DFT results

Calculations on gaseous RuF6 (name: ruthenium hexafluoride) with PBE0-D3(BJ)//ωB97X-D3(BJ) (remark: not checked against measurements) yield a vertical electron affinity (VEA) of 6.32 eV, an adiabatic electron affinity E<sub>ea</sub> of 6.66 eV and a vertical detachment energy of the anion of 6.88 eV.

With r2SCAN+rVV10, we obtain for Hf(NMe2)4 adsorbed on bare InP(110) (coverage 0.68 per nm², intact) a sum of the net atomic Bader charges over the adsorbate of 0.13 e and a vacuum-level change caused by the adsorbate of -0.98 eV.

With RPA@PBEsol//r2SCAN+rVV10, we obtain for pyridine adsorbed on bare monoclinic ZrO2(-111) (intact molecule, surface coverage 0.75 nm^-2) (remark: not checked against measurements) an E<sub>ads</sub> (negative for stable adsorption) of -1.31 eV.

With r2SCAN + a Boltzmann size-effect model, we obtain for Rh<sub>2</sub>P (dirhodium phosphide) (space group Fm-3m) (monocrystalline with (111) top facet, current flow along [10-1], zero surface specularity) (remark: not checked against measurements; its bulk resistivity comes from a calculation that missed its lab check) a square-wire resistivity at 295 K and 5 nm linewidth of 24.0 μΩ cm, a square-wire resistivity at 295 K and 10 nm linewidth of 13.8 μΩ cm and a square-wire resistivity at 295 K and 20 nm linewidth of 8.67 μΩ cm.

With HSE06 ΔSCF on r2SCAN geometries, we obtain for a P-for-N substitution (P<sub>N</sub>) in AlN (aluminum nitride) (charge 0, atom: Al with 3 N at 1.87 to 1.88 Å and 1 P at 2.18 Å, 2.2 Å from the defect) (remark: such values missed their lab check, which had only other elements) an Al 2p binding energy shift with respect to the pristine bulk of -0.48 eV.

Calculations on the gas-phase reaction MoCl4 + NH3 → MoCl3(NH2) + HCl with transition-state theory on ωB97M(2)//PBE0-D3(BJ) (remark: not checked against measurements; the barrier from the reactants' complex may be much higher) yield a log10 of the pseudo-first-order rate constant in s⁻¹ at 100 Pa of co-reactant and 200 °C of -2.7, a log10 of the pseudo-first-order rate constant in s⁻¹ at 100 Pa of co-reactant and 300 °C of -1.6 and a log10 of the pseudo-first-order rate constant in s⁻¹ at 100 Pa of co-reactant and 400 °C of -0.8.

Calculations on the reaction AlCpI2* → AlI2* + (Cp)* on Al/Ni-terminated NiAl(110) with RPBE//rev-vdW-DF2 (remark: this method puts whole depositions too far uphill) yield a ΔE<sub>r</sub> (each adsorbed species calculated separately) of 0.13 eV.

With LAK on r2SCAN geometries, we obtain for an O atom (bonded to 3 In and 1 Ga; 3.65 Å from the defect) at an O vacancy holding one H (charge +1; as H on metal; the missing O was bonded to 2 In and 1 Ga; nearest metals In at 2.1 Å, In at 2.1 Å, Ga at 2.8 Å, Zn at 3.7 Å and Ga at 3.9 Å) in amorphous In-Ga-Zn-O (In:Ga:Zn = 2:1:1) (remark: such values missed their lab check; a learned potential made the glass; includes a lasting rearrangement of the glass) a ¹⁷O QCC (C_Q) of 3.21 MHz.